DFT results

crystal & space group & functional & result & experiment \\
\hline
Ca$_4$Ni$_2$RhC$_5$ & C2/m & r2SCAN & K$_0$ 87 GPa & - \\
rock-salt SrSe & Fm$\bar{3}$m & diffusion Monte Carlo on cohesion (with LDA's fixed nodes) & atomisation energy per atom calculated with diffusion QMC 4.56 eV/atom & cohesive energy 191 kcal/mol, or 4.14 eV per atom (298 K) \\